First-principles data

DFT-r2SCAN run on PbCuAsO4 (No. 2) finished: electron effective mass along a direction 16° from [110] = 0.57 m₀, electron m* at 29° relative to the a axis = 0.70 m₀, electron mass 12° off the ab-plane normal = 1.4 m₀